Calculated properties

| formula | symmetry | method | line resistivity at 8 nm linewidth and 300 K (square cross-section, r2SCAN) [μΩ cm] |
|---|---|---|---|
| CoNi₃Be₄ | Im3̄m | r²SCAN | 26.6 |
| CaAg₆ | I4/mmm | r²SCAN | 19.9 |
| La₂Cu₃Al₅ | P4mm | r²SCAN | 31.1 |
| ErMgHg2 | Fm-3m | r²SCAN | 20.5 |
| DyCu₂Ga₃ | P6/mmm | r²SCAN | 32.6 |
| tetragonal Nb₄N₃ | - | r²SCAN | 45.6 |
| YGa₂ | P6/mmm | r²SCAN | 37.7 |
| Ni9In7Ga2 | P6/mmm | r²SCAN | 7.5 |
| Ti₃Be₂C₄ | R3̄m | r²SCAN | 36.7 |
| Ti4Ag9C3 | R-3m | r²SCAN | 16.2 |
| BaPt3Si | P4mm | r²SCAN | 42.6 |
| Lu₃Sc₄MgIr₈ | Pm3̄m | r²SCAN | 15.0 |